Al12GeP7As2Sb2 [P1], middle pair by r2SCAN+SOC (remark: doubtful: it includes the strain energy of another functional's geometry) -> interaction energy of the pair (negative for attraction) 0.089 eV
Ti2Mn2NiRuAl2 [P-4m2] by DFT (PBEsol) -> volume 13 Å³ per atom
Rh2Sb [Pnma], (100) surface, 8.5 Å film by DFT (r2SCAN) -> density of states within about 0.4 eV of the Fermi level 0.815 states/eV per atom
Pt₃V₂Se₅Te₅ [P1, triclinic] by PBEsol+DMFT -> largest lasting moment of a d shell in the paramagnet 1.393 μB, largest instantaneous moment of a d shell 2.162 μB
Ni₂PdPtFe₆(110) surface [P4mm, tetragonal], 3.7 Å thick by DFT (r2SCAN) -> density of states within about 0.2 eV of the Fermi level 0.697 states/eV per atom, spin polarisation near the Fermi level -61.47 %, largest spin moment on one atom 3.409 μB
ordered Sn₀.₅Ge₀.₅(101̄0) surface [P6₃/mmc, hexagonal], 11.2 Å layer with hydrogen surface passivation by HSEsol (remark: doubtful: this k-mesh is coarse for a metal) -> electron affinity 3.8 eV
V3C [Pmmn] by DFT (r2SCAN) -> density of states within about 0.2 eV of the Fermi level 0.557 states/eV per atom
Ba2NiZn [R3m], (11-20) surface, 6.5 Å film by WC -> surface energy 0.9 J/m²
WCrN₂ [Cm, monoclinic], Ti_W, on 1 of 8 sublattice sites by hybrid DFT (HSE06) (remark: doubtful: it includes the strain energy of another functional's geometry) -> substitution energy -4.1 eV
VGe2 [P6222], (11-20) surface, 6.3 Å film by hybrid DFT (HSE06) -> density of states within about 0.2 eV of the Fermi level 0.321 states/eV per atom
RhLaP(110) surface [I4₁md, tetragonal], 7.2 Å thick by HSEsol+SOC -> work function 3.4 eV
InZnN [P4/nmm, tetragonal] by PET-OMAD-S (machine-learned potential) -> volume 15 Å³ per atom
RhBiBr₆ [C2, monoclinic], two-dimensional (2D) nanosheet, 1 monolayer by DFT (LDA) -> cleavage energy 0.2 J/m²
ordered PbS₀.₁₂₅Se₀.₈₇₅ [Pmmm, orthorhombic], S_Se⁰ (site 3 of 4), 32-atom supercell, elemental reference states by r2SCAN+rVV10 -> formation energy 0.0 eV
Ga₂In₃As₃Sb₂ [F222, orthorhombic], Fe_Ga, on 1 of 6 sublattice sites by r2SCAN+rVV10 -> net spin moment of the cell 4.982 μB, largest spin moment on one atom 3.564 μB
CdZn4SeTe4 [Cm], Ag substituting for Cd, 1 in 5 by r2SCAN+D3(BJ) (remark: doubtful: it includes the strain energy of another functional's geometry) -> substitution energy 1.6 eV
InAuSb(112̄0) surface [P3m1, trigonal], 6.1 Å thick by HSEsol -> theoretical band gap 0.0 eV
Nb3ReSe8, W substituting for Nb (site 3 of 3) in a sheet, 1 in 9 by DFT (r2SCAN) (remark: doubtful) -> work function 5.5 eV
TaTiCN [R3m, rhombohedral] by SevenNet-l3i5 (machine-learned potential) -> volume 11 Å³ per atom
monazite-type SrSeO₄(001) surface, 3.5 Å thick by HSE12s -> electron affinity 2.3 eV
HgGaTeI [P3m1], sheet, 2 layers by rVV10 -> theoretical smallest direct gap 0.632 eV
NbLaSr₂N₄ [Pmn2₁, orthorhombic], V_Nb⁰, supercell of 32 atoms by LAK -> theoretical gap between filled and empty levels 0.523 eV
AlMg₂NaS₄ [I4̄2m, tetragonal] by MACE-MPA-0 (machine-learned potential) -> volume 23 Å³ per atom
SnGa₂ZnN₄ [Pmm2, orthorhombic], Pb_Sn, on 1 of 4 sublattice sites by hybrid DFT (HSE06) -> theoretical gap between filled and empty levels 0.857 eV